Relaxed structures from a DFT study of interstitial O near the interface of amorphous HfO2 on amorphous InGa3Zn2O8

They can include metastable forms and reference structures, such as a clean host or a free molecule. Learned potentials proposed many of the starting structures, and made any amorphous part.

A periodic cell (Ga60Hf80In20O321Zn40, charge +1, net moment 1 μB), relaxed in HSE06:
521
Lattice="11 11 0 -11 11 0 0 0 25.96" pbc="T T T"
O -4.73 8.395 0.009
O 6.251 8.408 0.013
Ga 0.859 4.855 0.179
Ga 0.849 15.845 0.166
O 0.632 1.337 0.39
O 0.618 12.338 0.388
Ga -9.211 9.361 0.56
Ga 1.796 9.365 0.567
O 4.493 5.752 0.738
O -6.722 10.984 0.661
O 4.292 10.991 0.668
O 4.504 16.747 0.729
O 0.493 8.088 0.844
O -0.738 5.85 0.946
O -7.577 8.457 0.901
O 3.429 8.463 0.92
O -0.731 16.846 0.929
O 0.449 19.117 0.86
Zn -6.242 12.887 0.991
Zn 4.766 12.895 0.978
In -1.246 2.427 1.103
In -1.262 13.446 1.097
O 7.726 9.947 1.292
O -3.301 9.977 1.298
O 1.813 5.514 1.668
O -3.824 5.853 1.705
Zn 7.298 11.834 1.693
Zn -3.717 11.859 1.694
O 1.813 16.516 1.65
O -3.83 16.845 1.7
Zn -3.936 7.967 1.777
Zn 7.067 7.964 1.769
In -1.232 9.818 1.834
In -1.211 20.785 1.823
O -9.953 10.375 1.957
O 1.028 10.376 1.957
Ga -6.517 9.775 2.093
Ga 4.494 9.768 2.088
Ga -9.598 12.283 2.14
Ga 1.394 12.299 2.127
O -4.776 13.615 2.133
O 6.206 13.621 2.149
Zn -5.307 15.571 2.067
Zn 5.69 15.58 2.077
O -7.851 13.017 2.187
O 3.141 13.034 2.158
Ga 0.505 6.781 2.269
O -1.993 7.797 2.339
Ga 0.498 17.774 2.254
O 0.59 3.016 2.396
O 0.58 14.036 2.381
In 3.454 17.763 2.439
O -2.006 18.764 2.362
O -2.085 3.728 2.544
Ga -2.105 5.615 2.519
In 3.458 6.754 2.458
O 9.344 11.843 2.473
O -1.662 11.867 2.47
Ga -2.123 16.63 2.538
O -2.091 14.739 2.559
Zn 2.6 3.834 2.691
Zn 2.6 14.844 2.687
O -5.801 8.075 2.854
O 5.213 8.074 2.857
O 5.788 11.043 2.963
O -5.244 11.054 2.977
O 1.715 7.863 3.147
O 1.717 18.846 3.132
O 4.215 4.875 3.359
O 4.202 15.911 3.363
O -0.412 5.792 3.544
O -7.662 10.159 3.488
O 3.348 10.191 3.473
O -0.416 16.805 3.545
Zn -3.457 13.887 3.615
Zn 7.554 13.886 3.598
Ga -9.492 9.646 3.733
Ga 1.521 9.675 3.723
Zn -6.963 12.007 3.712
Zn 4.08 12.034 3.662
Ga 0.139 4.061 3.879
Ga 0.126 15.072 3.869
O -0.739 9.654 3.992
O -0.711 20.622 3.973
O -9.835 11.743 4.091
O 1.16 11.779 4.068
O -2.82 6.054 4.281
O -2.825 17.044 4.311
In -1.988 7.967 4.48
Ga 6.747 10.646 4.455
Ga -4.275 10.655 4.461
In -0.932 11.799 4.5
In 10.081 11.769 4.497
In -1.966 18.952 4.503
O 1.871 4.256 4.568
O 1.864 15.239 4.57
Ga -5.585 7.878 4.704
Ga 5.441 7.87 4.7
O -3.937 8.889 4.677
O 7.083 8.884 4.696
O 3.467 6.856 4.834
O -2.997 11.966 4.937
O 3.448 17.885 4.889
O -0.772 2.942 5.02
O 8.028 11.936 4.955
O -0.771 13.969 5.035
Ga 3.444 5.019 5.146
O -4.411 14.569 5.093
O 6.641 14.568 5.095
Ga 3.427 16.041 5.147
O 3.714 13.049 5.196
O -7.327 12.968 5.282
Ga -3.783 5.208 5.544
O 1.591 9.294 5.569
Ga -3.801 16.193 5.565
O 1.594 20.283 5.587
O -5.112 6.441 5.704
O 5.893 6.452 5.736
O 5.842 11.262 5.939
In 1.911 12.42 5.934
Ga 2.711 7.978 6.047
O -5.153 11.24 5.969
In -9.107 12.257 6.018
Zn 5.093 13.936 6.142
Ga 2.743 19.011 6.131
Zn -5.94 13.902 6.172
O -6.448 8.689 6.332
O 4.514 8.687 6.269
O -1.302 7.9 6.433
O -0.217 11.36 6.54
O -1.301 18.907 6.471
O -0.21 0.318 6.566
Zn -0.047 9.353 6.598
Zn 0.004 20.312 6.69
Ga -0.585 3.371 6.784
O 4.062 4.532 6.833
Ga -3.574 12.105 6.753
Ga 7.43 12.094 6.759
Ga -0.597 14.417 6.801
O 4.055 15.532 6.826
Ga 4.661 10.387 6.995
Ga -6.28 10.375 7.101
O 1.025 2.638 7.317
O -0.521 5.113 7.276
O -3.09 5.206 7.277
O 3.003 11.138 7.291
O 1.033 13.696 7.306
O -3.049 16.156 7.271
O -0.466 16.16 7.294
Zn -5.347 7.238 7.401
Zn 5.612 7.263 7.417
O -7.991 11.008 7.384
O -1.94 2.311 7.574
Ga -1.9 6.624 7.609
O 2.002 7.318 7.599
O -4.694 13.319 7.579
O -1.931 13.334 7.582
O 6.31 13.32 7.568
Ga -1.873 17.583 7.617
O 2.032 18.425 7.719
O -2.72 10.764 7.776
O 8.287 10.758 7.793
Zn 0.91 5.811 8.205
O 7.395 7.592 8.234
O -3.61 7.653 8.225
Ga -1.111 11.64 8.181
Ga 9.9 11.638 8.199
Zn 0.917 16.896 8.297
O 5.772 10.226 8.458
O 0.338 9.823 8.602
O -5.241 10.392 8.599
In -3.311 3.622 8.672
Ga 2.106 10.415 8.738
In -3.337 14.606 8.694
Ga 4.186 15.706 8.749
O 0.398 20.805 8.672
Ga 4.184 4.666 8.762
Ga -3.57 9.418 8.844
Ga 7.508 9.354 8.805
O -6.463 6.676 8.881
O 4.52 6.688 8.913
Ga -8.811 10.348 8.9
Zn 1.759 2.65 9.02
Zn 1.742 13.683 9.015
O -7.247 13.869 9.148
O -0.809 6.895 9.19
O 3.379 9.188 9.221
Zn -5.535 12.521 9.177
Zn 5.407 12.75 9.198
O 3.737 13.915 9.156
O -0.811 17.89 9.23
Ga 2.782 7.392 9.324
Ga 2.847 18.401 9.448
O 2.345 5.447 9.546
O 5.991 15.64 9.531
O -7.558 9.187 9.583
O -5.021 15.655 9.552
O 2.375 16.464 9.606
O 1.912 11.775 9.922
Ga -0.289 8.686 9.967
O -9.065 11.784 9.977
O -1.119 11.998 10.017
O 9.879 11.992 10.031
Ga -0.271 19.681 10.021
O -2.061 9.322 10.112
O 8.946 9.31 10.114
Ga 4.89 9.891 10.127
O -3.848 13.072 10.115
O 7.14 13.092 10.115
In -4.684 6.641 10.18
In 6.309 6.642 10.188
O -2.132 4.163 10.436
O 1.358 7.861 10.539
O -4.582 8.832 10.475
O 6.407 8.842 10.465
O -2.162 15.173 10.461
O 4.762 11.638 10.611
O 1.344 18.825 10.606
Ga -1.446 5.873 10.659
Ga -6.143 9.883 10.671
Ga -1.464 16.875 10.702
O 1.11 3.16 10.759
O -6.183 11.701 10.768
O 1.133 14.137 10.774
Ga -2.705 11.946 11.009
Ga 8.281 11.957 11.005
Zn -10.537 11.444 11.132
Zn 0.451 11.434 11.101
O -2.859 6.854 11.156
In 3.275 12.949 11.185
In -7.684 13.009 11.189
O -2.881 17.872 11.179
Ga 1.832 4.831 11.365
Ga 1.857 15.799 11.417
Zn -3.753 14.479 11.602
Zn 7.292 14.511 11.595
O 3.527 4.053 11.65
O -0.02 5.354 11.677
Ga -3.051 8.813 11.664
Ga 7.935 8.845 11.665
O 3.535 14.967 11.712
O -0.03 16.317 11.694
O 3.935 9.264 11.754
O 0.094 9.594 11.821
O 0.088 20.597 11.845
O -5.907 6.645 11.865
In -0.694 3.139 12.039
O 5.166 6.695 11.96
In -0.709 14.144 12.043
O -3.309 10.693 12.203
O 7.668 10.704 12.196
Ga 1.158 8.048 12.446
O -6.48 9.359 12.38
Ga 4.698 5.057 12.539
O -2.611 13.1 12.504
O 8.395 13.1 12.499
Ga 4.727 16.029 12.522
Ga 1.168 19.036 12.491
O 0.041 1.296 12.836
O 2.121 6.349 12.792
O 4.74 9.512 12.758
O 0.042 12.289 12.808
O 2.123 17.306 12.813
O -8.129 11.988 12.934
O 2.877 11.94 12.954
O -4.808 15.111 12.993
O 6.227 15.098 12.99
Zn -5.302 8.043 13.178
O 1.303 3.751 13.337
O 1.292 14.729 13.34
O -0.376 7.439 13.41
Zn 5.986 7.692 13.4
O -3.395 8.246 13.35
O 7.749 8.278 13.382
O -0.353 18.413 13.424
Zn -0.564 10.404 13.465
Zn 10.409 10.416 13.47
Zn -7.524 10.235 13.622
O -1.277 4.205 13.79
Zn 3.265 10.271 13.838
O -1.281 15.198 13.817
Hf 0.258 5.543 13.851
Hf 0.265 16.518 13.875
O 2.145 8.642 14.008
O 2.142 19.613 14.046
Hf 1.621 1.985 14.098
Hf -3.557 11.79 14.095
Hf 7.43 11.802 14.099
Hf 1.597 12.964 14.106
O 4.285 5.269 14.378
O 4.295 16.233 14.366
Zn -2.068 7.486 14.515
Zn -1.946 18.534 14.608
Hf 3.172 6.961 14.719
O -2.034 10.676 14.719
O 8.934 10.682 14.727
O -5.234 13.02 14.728
O 5.757 13.014 14.732
Hf 3.195 17.92 14.709
O -6.061 7.932 14.966
O 4.965 7.916 14.977
O 0.585 10.778 15.048
O -10.49 10.723 15.078
Hf -5.309 15.002 15.073
Hf 5.718 15.004 15.057
O 1.665 5.718 15.347
O -4.857 10.609 15.268
O 6.129 10.61 15.295
O -2.49 13.124 15.334
O 8.513 13.128 15.328
O 1.665 16.684 15.368
O -7.7 10.598 15.518
O -7.905 13.489 15.497
O 3.068 13.451 15.505
O -3.687 5.046 15.587
O -0.924 5.937 15.591
O -3.706 16.039 15.599
O -0.921 16.943 15.621
O 3.271 10.587 15.708
O 0.488 2.125 15.775
Hf -1.883 4.093 15.787
O 0.452 13.175 15.757
Hf -1.885 15.094 15.804
Hf -1.019 11.845 16.097
Hf 9.969 11.83 16.11
Hf -6.376 11.977 16.116
O -3.028 7.89 16.15
Hf -9.402 9.438 16.156
Hf 4.632 11.986 16.158
O -3.032 18.915 16.165
Hf 1.492 9.46 16.296
Hf -4.821 8.847 16.426
Hf 6.177 8.873 16.487
O 2.721 7.736 16.596
O 2.729 18.668 16.6
O -0.017 8.054 16.728
O 0 19.096 16.721
O -0.047 4.088 17.026
O 5.418 14.935 17.046
Hf 0.656 6.144 17.07
O -5.605 14.943 17.061
O -0.045 15.094 17.052
Hf 0.681 17.183 17.091
Hf 1.851 2.964 17.163
Hf 1.849 13.978 17.163
O -5.502 7.171 17.549
O -0.771 10.355 17.466
O 10.087 10.375 17.518
O 5.49 7.179 17.57
O -5.05 12.193 17.62
O 5.972 12.203 17.64
O -2.547 4.276 17.705
Hf -1.863 8.482 17.749
O -2.562 15.253 17.721
Hf -4.149 5.608 17.812
Hf -4.159 16.595 17.832
Hf -1.858 19.482 17.771
O -1.455 1.832 17.878
O -6.031 9.684 17.927
O -3.475 9.715 17.881
O 7.485 9.672 17.943
O -8.826 10.079 17.891
O -7.501 12.847 17.884
O -1.462 12.791 17.877
O 3.517 12.868 17.907
O 2.162 4.821 17.996
O 4.944 9.71 17.961
O 2.112 10.041 18.018
O 2.176 15.818 18.011
Hf -7.307 8.061 18.443
Hf 3.688 8.074 18.464
O 1.058 1.764 18.573
O 1.075 12.754 18.554
O -2.751 6.846 18.679
O -2.762 17.821 18.69
Hf -5.728 13.812 18.82
Hf 5.294 13.835 18.826
Hf -0.941 3.643 18.897
O -0.247 5.753 18.905
Hf -0.94 14.622 18.903
O -0.245 16.737 18.917
O 1.673 7.506 19.006
O 1.662 18.492 18.99
Hf -4.587 10.922 19.218
Hf -0.914 11.382 19.248
Hf 6.42 10.936 19.252
Hf 10.086 11.427 19.258
Hf -8.329 11.48 19.325
Hf 2.692 11.505 19.353
O 6.09 15.754 19.43
O -0.853 8.455 19.545
O -4.896 15.718 19.454
O -0.864 19.4 19.563
O 3.838 6.414 19.662
O 3.838 17.428 19.667
O -4.09 13.068 19.807
O 6.93 13.092 19.82
Hf 1.783 5.622 19.922
Hf 1.778 16.601 19.929
O -6.378 11.923 19.988
O 4.647 11.934 20.007
O -7.729 9.4 20.09
O 3.288 9.405 20.125
O -2.631 10.784 20.11
O 8.38 10.803 20.128
O -10.218 10.754 20.162
O 0.78 10.809 20.232
O 0.732 3.898 20.315
O -2.138 4.524 20.26
O 0.738 14.869 20.316
O -2.127 15.496 20.284
Hf -1.535 6.5 20.449
O -1.108 13.045 20.429
O -6.817 14.431 20.441
O 4.202 14.437 20.447
O -1.124 2.085 20.459
Hf 0.979 8.777 20.518
Hf -1.541 17.481 20.457
Hf 0.966 19.749 20.518
O -4.857 9.747 20.932
O 6.154 9.75 20.946
O -8.648 12.594 21.137
O 2.39 12.599 21.142
Hf 4.723 5.316 21.199
Hf 4.737 16.321 21.188
O 0.411 6.796 21.264
O -2.941 7.684 21.319
Hf -3.438 14.275 21.276
Hf 7.614 14.271 21.297
O 0.41 17.766 21.275
O -2.936 18.678 21.332
Hf 0.56 2.304 21.542
Hf 0.569 13.244 21.517
O 2.65 5.597 21.748
O 2.661 16.584 21.748
Hf -2.896 9.626 21.808
Hf 8.116 9.623 21.811
Hf -6.627 9.046 21.867
Hf 4.386 9.052 21.89
O -0.738 9.46 21.94
O -0.715 20.459 21.94
O -4.366 4.911 21.985
O -5.71 7.182 22.009
O 5.28 7.179 22.011
Hf -6.806 13.002 22.008
Hf 4.227 13.012 22.021
O -4.383 15.915 22
O 2.285 19.425 22.14
O 2.278 8.441 22.157
O -1.867 5.714 22.471
O -6.776 10.961 22.528
O 4.251 10.97 22.544
O -4.797 13.154 22.51
O 6.236 13.155 22.519
O -1.882 16.718 22.503
O -2.292 2.815 22.937
Hf -3.769 6.681 22.944
O -2.319 13.793 22.898
O -6.782 14.967 22.905
O 4.242 14.971 22.908
Hf -3.78 17.689 22.957
O 0.478 3.481 23.137
Hf 1.625 6.772 23.078
O 0.476 14.435 23.113
Hf 1.632 17.759 23.076
O 0.423 0.943 23.239
O 0.434 11.917 23.235
O -3.825 8.713 23.476
O 7.143 8.732 23.46
O -2.335 10.748 23.492
O 8.677 10.742 23.487
Hf -0.347 10.144 23.743
Hf -0.324 21.147 23.744
Hf -1.325 15.326 23.82
Hf -1.341 4.38 23.868
O 0.334 8.209 23.983
O -6.736 8.923 24.014
O 4.254 8.925 24.027
O -7.841 12.708 24.026
O 3.171 12.712 24.031
O 0.355 19.202 23.982
O 3.09 6.359 24.409
Hf -3.912 13.221 24.404
Hf 7.106 13.216 24.418
O 3.095 17.355 24.411
O 0.301 5.797 24.514
O -5.218 5.973 24.464
O 5.773 5.971 24.474
O 0.292 16.779 24.489
Hf -7.083 10.858 24.562
Hf 3.93 10.861 24.573
Hf 1.264 2.182 24.676
O -2.536 6.62 24.727
O -4.926 11.321 24.698
O 6.09 11.32 24.712
Hf 1.27 13.163 24.67
Hf 4.131 4.489 24.784
Hf 4.132 15.486 24.786
O -2.579 17.711 24.753
O -2.982 3.961 25.027
O -9.086 10.298 24.964
O 1.929 10.312 24.981
O -2.978 14.974 24.987
Hf -3.513 9.948 25.136
Hf 7.498 9.933 25.129
Hf -0.817 7.363 25.401
Hf -6.379 7.459 25.355
Hf 4.612 7.458 25.369
O -5.587 14.018 25.41
O 5.419 14.018 25.407
Hf -0.816 18.352 25.38
O -0.333 3.5 25.535
O 2.323 3.825 25.477
O -1.408 9.416 25.504
O -0.339 14.489 25.515
O 2.315 14.822 25.46
O -1.395 20.419 25.484
Zn -3.795 5.509 25.799
Zn -3.775 16.512 25.792
O -2.791 12.344 25.887
O 8.221 12.333 25.903
